DFT results

CdHfO3 (space group #146), R3 configuration, 88% heteroatomic pairs by r2SCAN → relative energy vs. R-3 ordering 29.15 meV per atom
CuPbF6 (space group #143) by N12 (remark: doubtful: it includes the strain energy of another functional's geometry) → relative energy vs. R-3 ordering 38.09 meV per atom
AuCuBr6 (space group #143) by mBEEF (remark: doubtful: it includes the strain energy of another functional's geometry) → relative energy vs. R-3 ordering 18.47 meV per atom
MgTiCl6 (space group #147) by HSE06 → relative energy vs. R-3 ordering -39.43 meV per atom